Within r2SCAN with half a core hole, an O atom (neighbours Ga at 1.88 Å (which has 4 O), Ga at 1.97 Å (5 O), In at 2.24 Å (5 O), In at 2.55 Å (6 O)) in amorphous InGaZnO4 quenched at 270 K/ps (quenched, defect-free, sample ID 3, 1 eV broadening applied, energy calibrant: measured ZnO peak) (remark: such values missed their lab check; a learned potential made the glass) is found to have an O K-edge absorption onset at a cross section of 0.25 Mb of 532.33 eV, a normalized first moment of the O K-edge XAS spectrum over 528–548 eV of 538.74 eV, a photon energy of the 1st of 2 absorption maxima at the oxygen K edge of 535.5 eV and an energy of the 2nd of 2 peaks in the O K-edge XANES of 543.9 eV.